Crystal; Case; Functional; Remark; Result
reaction Ru(CH2CHCHCH2)(PhEt)* + O* → Ru(CH2CHCHCH)(PhEt)* + OH* on Ru(10-15); PhEt: ethylbenzene; harmonic transition-state theory on rev-vdW-DF2; "this method missed its lab check on barriers; a lower path, on which other bonds change too, may exist; a much lower path may exist; further bonds break past the saddle"; "log10 of the forward rate constant in s⁻¹ (200 °C, per site at unit coverages) -8.1; log10 of the forward rate constant in s⁻¹ (300 °C, per site at unit coverages) -4.6; log10 of the forward rate constant in s⁻¹ (400 °C, per site at unit coverages) -2.1; log10 of the backward rate constant in s⁻¹ (300 °C, per site at unit coverages) -14.6"
reaction Zn(Me-amd)* → Zn* + Me-amd* on Cu(111); Me-amd: N,N'-dimethylacetamidinate; harmonic transition-state theory on optB88-vdW//rev-vdW-DF2; "the same calculation in rev-vdW-DF2 missed its lab check on barriers; the saddle has no imaginary mode on a rigid slab"; "log10 of the forward rate constant in s⁻¹ (200 °C) 11.9; log10 of the forward rate constant in s⁻¹ (300 °C) 11.9; log10 of the forward rate constant in s⁻¹ (400 °C) 12.0; log10 of the backward rate constant in s⁻¹ (300 °C, per site at unit coverages) 11.4"
CH2C(O)CCHCHC* → CHC(O)CCHCHC* + H* on Rh(211); -; harmonic transition-state theory on RPBE//rev-vdW-DF2; -; "log10 of the forward rate constant in s⁻¹ (200 °C) 4.4; log10 of the forward rate constant in s⁻¹ (300 °C) 5.9; log10 of the forward rate constant in s⁻¹ (400 °C) 7.0; log10 of the backward rate constant in s⁻¹ (300 °C, per site at unit coverages) 6.2"
CH2CHCH2* → CH2CCH2* + H* on Mo(111); -; harmonic transition-state theory on optB88-vdW//rev-vdW-DF2; the same calculation in rev-vdW-DF2 missed its lab check on barriers; "log10 of the forward rate constant in s⁻¹ (200 °C) 5.6; log10 of the forward rate constant in s⁻¹ (300 °C) 6.8; log10 of the forward rate constant in s⁻¹ (400 °C) 7.7; log10 of the backward rate constant in s⁻¹ (300 °C, per site at unit coverages) 5.1"
the reaction Ti(NH)F2* + H* → Ti(NH)F* + HF* on N/Ti-terminated TiN(100); -; harmonic transition-state theory on RPBE//rev-vdW-DF2; "freeing the products takes more than this barrier; a reactant or product has no intact minimum"; "log10 of the forward rate constant in s⁻¹ (200 °C, per site at unit coverages) -8.8; log10 of the forward rate constant in s⁻¹ (300 °C, per site at unit coverages) -5.0; log10 of the forward rate constant in s⁻¹ (400 °C, per site at unit coverages) -2.4"
loss of one H atom from adsorbed H2O to the Al/Co-terminated CoAl(110) surface, leaving OH* and H*; -; harmonic transition-state theory on optB88-vdW//rev-vdW-DF2; the same calculation in rev-vdW-DF2 missed its lab check on barriers; "log10 of the forward rate constant in s⁻¹ (200 °C) 8.9; log10 of the forward rate constant in s⁻¹ (300 °C) 9.4; log10 of the forward rate constant in s⁻¹ (400 °C) 9.9; log10 of the backward rate constant in s⁻¹ (300 °C, per site at unit coverages) -0.2; log10 of the reaction probability per collision from the gas (300 °C) -1.9"
the reaction Ir(CH2CHCHCH2)(Cp)* → Ir(CH2CHCCH2)(Cp)* + H* on Ir(111); -; harmonic transition-state theory on r²SCAN+rVV10//rev-vdW-DF2; the same calculation in rev-vdW-DF2 missed its lab check on barriers; "log10 of the forward rate constant in s⁻¹ (200 °C) 11.8; log10 of the forward rate constant in s⁻¹ (300 °C) 12.1; log10 of the forward rate constant in s⁻¹ (400 °C) 12.4; log10 of the backward rate constant in s⁻¹ (300 °C, per site at unit coverages) -19.0; log10 of the reaction probability per collision from the gas (300 °C) 0.0"
reaction MoHCp2* → MoH(Cp)* + (Cp)* on Mo/N-terminated β-Mo2N(001); -; harmonic transition-state theory on optB88-vdW//rev-vdW-DF2; "the same calculation in rev-vdW-DF2 missed its lab check on barriers; no saddle, as the path falls straight to the products"; "log10 of the forward rate constant in s⁻¹ (200 °C) 13.0; log10 of the forward rate constant in s⁻¹ (300 °C) 13.0; log10 of the forward rate constant in s⁻¹ (400 °C) 13.0; log10 of the backward rate constant in s⁻¹ (300 °C, per site at unit coverages) 9.3"
the reaction cyclo[CH2CH2CHCHCH]* → CpH* + H* on N-terminated ε-TaN(10-11); -; harmonic transition-state theory on optB88-vdW//rev-vdW-DF2; "the same calculation in rev-vdW-DF2 missed its lab check on barriers; the barrier may be too low, as DFT didn't follow the whole path"; "log10 of the forward rate constant in s⁻¹ (200 °C) 5.6; log10 of the forward rate constant in s⁻¹ (300 °C) 7.0; log10 of the forward rate constant in s⁻¹ (400 °C) 8.0; log10 of the backward rate constant in s⁻¹ (300 °C, per site at unit coverages) -0.3"
Ta(CH3)* → Ta* + CH3* step on aluminum-terminated Al3Ta(110); -; harmonic transition-state theory on r²SCAN+rVV10//rev-vdW-DF2; the same calculation in rev-vdW-DF2 missed its lab check on barriers; "log10 of the forward rate constant in s⁻¹ (200 °C) 1.5; log10 of the forward rate constant in s⁻¹ (300 °C) 3.4; log10 of the forward rate constant in s⁻¹ (400 °C) 4.7; log10 of the backward rate constant in s⁻¹ (300 °C, per site at unit coverages) 8.9"
SiH2Cl2* dissociation to SiHCl2* + H* over Br-precovered (8.8 nm⁻²), Si-terminated C54-TiSi2(111); 1.36 nm² of surface per periodic cell; harmonic transition-state theory on RPBE//rev-vdW-DF2; "the surface itself rearranges; the layer rearranges into a lower form than its reference; the layer has a lower arrangement that the search missed; counts from the reactant's rearranged layer; the top may be too high, as its layer is in a higher form than the reactant's; the search may have missed a lower arrangement of the layer; may include a further rebuilding of the surface; the layer is metastable; the reactant is unbound in this method, so this means little"; "log10 of the forward rate constant in s⁻¹ (200 °C) -18.1; log10 of the forward rate constant in s⁻¹ (300 °C) -12.9; log10 of the forward rate constant in s⁻¹ (400 °C) -9.2"
reaction Al(CH3CH(CH2)CH3)2(iPr-amd)* → Al(CH3CH(CH2)CH3)(iPr-amd)* + CH3CH(CH2)CH3* on Al/Ni-terminated NiAl(110); iPr-amd: N,N'-diisopropylacetamidinate; harmonic transition-state theory on optB88-vdW//rev-vdW-DF2; the same calculation in rev-vdW-DF2 missed its lab check on barriers; "log10 of the forward rate constant in s⁻¹ (200 °C) 1.0; log10 of the forward rate constant in s⁻¹ (300 °C) 2.8; log10 of the forward rate constant in s⁻¹ (400 °C) 4.2; log10 of the backward rate constant in s⁻¹ (300 °C, per site at unit coverages) 1.3; log10 of the reaction probability per collision from the gas (300 °C) -4.7"